Calculated properties

PET-OMat-S (machine-learned potential) predicts that La₆TeS₁₂ (space group R-3, No. 148) has a bulk modulus B0 of 54 GPa.

HSE06 predicts that TiBiS₂ (space group P-6m2, No. 187) ([11-20], [0001] shear strain component = +3.6%) has a total magnetic moment per atom of 0.23 Bohr magnetons per atom.

PBEsol gives PdFeOTe (space group P4/nmm, No. 129) (at p = 1.5 GPa) a volume strain εV of -1.373 %.

r²SCAN gives HgZn₅Te₆ (space group P3m1, No. 156) (remark: without LO-TO splitting) an ω_max(Γ) of 197 cm⁻¹.

HSE06+D3 gives SiH₃I (space group Pmn2₁, No. 31) (at p = 3 GPa) a lowest ω_opt(Γ) (< 0 if imaginary) of 51.32 cm⁻¹.

r²SCAN predicts that Ag2ZnSnSe3S (space group Cm) has a formation enthalpy of -0.44 eV/atom.

r²SCAN predicts that ordered Ga₀.₂₅Al₀.₆₂₅In₀.₁₂₅N (space group Pm, No. 6) has a crystal density of 4.637 g/cc, a mean nearest-neighbor separation of 1.907 angstrom, a cell length a of 5.129 angstrom, a unit cell dimension b of 6.362 angstrom, a unit cell dimension c of 5.501 angstrom and a β (conventional cell) of 90.16 °.

r²SCAN predicts that NaZn₂AlSe₃S (space group Cm, No. 8) has a max. Γ phonon freq. (computed cell) of 420.9 cm⁻¹.